First-principles data

We ran DFT-PBE on TaSbO₅ [I4mm] (remark: without LO-TO splitting) and found that its ω_max(Γ) is 982 cm^-1. We ran revPBE on D03 TaW₃ and found that its calculated electronic band gap is 0.0 eV. When YNiC2 [Amm2] is calculated with DFT-PBEsol, the cell volume per atom is 12 Å3/atom. When calcium lead antimonide (CaPb₂Sb₂) [P3̄m1] is calculated with DFT-PBEsol (remark: without LO-TO splitting), the ω_max(Γ) is 119 cm^-1. We ran DFT (LDA) on BiSbSe₄ [P6̄m2] and found that its near-Fermi-level density of states (DOS, window half-width ≈ 0.2 eV) is 0.689 states/eV per atom. We ran DFT (LDA) on Ga₂NP [P4̄m2] and found that its Hill-averaged shear modulus G_H is 70.60 GPa, its E_Hill is 178.9 GPa, its c11 is 243.5 GPa, its c12 is 54.28 GPa and its c13 is 97.13 GPa. When ZrTaSi [Ima2] is calculated with MACE-MPA-0 (machine-learned potential), the incompressibility is 161 GPa. When NbPt₃S₆Se₂ [P2/m] is calculated with PBE+D3(BJ), the shortest Pt–X distance (X in the first shell) is 2.388 Å and the longest center-to-vertex distance in the Pt coordination polyhedron is 2.524 Å. When Au₄CuIn₂Sn intermetallic [Pmm2] is calculated with DFT-PBE, the cell volume per atom is 21 Å3/atom. We ran DFT-PBEsol on HfZrSi₂O₈ [I4̄m2] (biaxial ε_∥ = +1.5%, (001) plane) and found that its cell volume per atom is 11 Å3/atom. We ran PET-OMat-S (machine-learned potential) on RbKPtI6 [F-43m] and found that its cell volume per atom is 42 Å3/atom. We ran DFT (r2SCAN) on Ge₃Si₅ [Cm] (external pressure of 4 GPa) and found that its longest center-to-vertex distance in the Ge coordination polyhedron is 2.409 Å and its dilatation ΔV/V is -4.049 %. When GaBNAs [P6̄m2] (external pressure of 1.5 GPa) is calculated with r²SCAN+D3(BJ), the lattice parameter a is 3.257 Å, the lattice parameter c is 7.131 Å, the volumetric mass density is 4.294 g/cm3, the ⟨d_NN⟩ is 1.881 Å, the shortest B–X distance (X in the first shell) is 1.881 Å and the longest center-to-vertex distance in the B coordination polyhedron is 1.881 Å. When Al2InN3 [P-3m1] is calculated with DFT (r2SCAN), the incompressibility is 239 GPa. We ran DFT (r2SCAN) on CoGe₃Ni₂Si₃ [I4̄m2] (lattice fixed to that of CoPd₃Ni₂Si₃) and found that its near-Fermi-level density of states (DOS, window half-width ≈ 0.2 eV) is 0.205 states/eV per atom. When In2AlP3 [P3m1] (on the lattice of In2GaP3) is calculated with DFT-PBEsol, the ⟨d_NN⟩ is 2.448 Å and the mean Al-site bond distance (CN = 4) is 2.419 Å. When Ni₂CuSn intermetallic [Fm3̄m] (+2.4% [111] uniaxial strain) is calculated with DFT-PBE, the near-Fermi-level density of states (DOS, window half-width ≈ 0.2 eV) is 0.570 states/eV per atom, the mean Fermi speed is 5.952 10⁵ m/s, the strain energy E_s is 4.530 meV/atom and the uniaxial stress σ (positive in tension) is 4.415 GPa. When cesium silver aluminum iodide (Cs₂AgAlI₆) [P4/mmm] is calculated with DFT-PBE, the ΔE_f is -1.0 eV atom⁻¹. When a sheet of WMoTe4 is calculated with DFT-PBE, the calculated smallest direct gap is 1.033 eV. We ran PBE+SOC on Cu3Au-type PdAu₃ (-3% [001] uniaxial strain) (remark: doubtful) and found that its near-Fermi-level density of states (DOS, window half-width ≈ 0.2 eV) is 0.338 states/eV per atom. We ran DFT-PBE on rutile VO2 [P42/mnm] and found that its net spin moment is 0.3 μB per atom. We ran PET-OMat-S (machine-learned potential) on t-selenium and found that its lowest q = 0 optical phonon frequency ν_opt (minus sign if imaginary) is 83.24 cm^-1. When FeSi-type cobalt monosilicide (biaxial ε_∥ = +2.4%, (111) plane) is calculated with PET-OMat-S+D3(BJ) (machine-learned potential), the strain energy E_s is 16.44 meV/atom and the mean biaxial stress (tension positive) is 10.04 GPa. When scandium aluminum nitride (ScAlN₂) [P4/mmm] is calculated with WC, the calculated electronic band gap is 0.6 eV. We ran DFT-PBEsol on 4H-silicon and found that its lowest q = 0 optical phonon frequency ν_opt (minus sign if imaginary) is 84.05 cm^-1. When a two-dimensional crystal of tin platinum selenide (SnPtSe₄) (biaxial in-plane strain ε = +2.25%) is calculated with rVV10, the VBM depth below vacuum is 5.7 eV. When moschelite (mercurous iodide) is calculated with PET-OMAD-S+D3(BJ) (machine-learned potential), the lowest q = 0 optical phonon frequency ν_opt (minus sign if imaginary) is 19.44 cm^-1. When potassium strontium vanadium oxide (KSrVO₃) [Cmce] is calculated with PBE+U, the cell volume per atom is 17 Å3/atom. When iron nickel boride (FeNiB₂) [I4₁md] is calculated with DFT-PBEsol, the near-Fermi-level density of states (DOS, window half-width ≈ 0.4 eV) is 0.507 states/eV per atom, the spin polarization near E_F is -40.92 %, the maximum local spin moment is 0.835 Bohr magnetons and the ΔE vs. I4̄m2 order is -7.516 meV/atom. When indium gallium aluminum arsenide (InGaAlAs₃) [P3m1] (lattice fixed to that of InGaAlSb₃) is calculated with PET-MAD-S 1.6 (machine-learned potential), the Hill-averaged shear modulus G_H is 26.58 GPa, the E_Hill is 55.59 GPa, the c11 is 56.63 GPa, the c12 is 3.63 GPa, the c13 is 0.26 GPa and the c33 is 62.05 GPa. We ran HSE06@PBE on SnGeO₄ [Cmmm] (+2.25% shear deformation between [100] and [001]) and found that its calculated electronic band gap is 2.8 eV. When gallium aluminum phosphide (Ga₃AlP₄) [Amm2] is calculated with PW91, the conduction-band effective mass is 0.23 m₀.